Computed values

DFT (LDA) gives a film, in (001) orientation, of Sr₂VO₄ (t ≈ 13 Å, outermost Sr atoms replaced with Pb) a magnetic moment per atom of 0.11 Bohr magnetons per atom.

HSE06@PBE predicts that a 2D slab of Sb₆SSe₄Te₄ [Cm, monoclinic] (1 ML) (remark: doubtful) has an electron affinity χ of 4.39 eV.

DFT-PBE predicts that a film, in (112̄0) orientation, of vanadium diboride (t ≈ 8 Å, outermost V atoms replaced with Mo) has a work function φ of 5.11 eV.

DFT-PBEsol gives a TiAl₂(001) slab [Cmcm, orthorhombic] (3.8 Å thick layer) a density of states within about 0.2 eV of the Fermi energy of 1.309 states/eV per atom.